WC gives C15 ZrZn2 (-2% uniaxial strain along [001]) a DOS near E_F (about ±0.2 eV) of 1.216 states/eV per atom.
PW91 predicts that AlB2-type scandium diboride (+4.5% shear strain between [11-20] and [0001]) has a calculated band-gap energy of 0.00 eV. In the lab, unstrained ScB2 (P6/mmm) shows a band gap of 0 eV (a metal, no gap).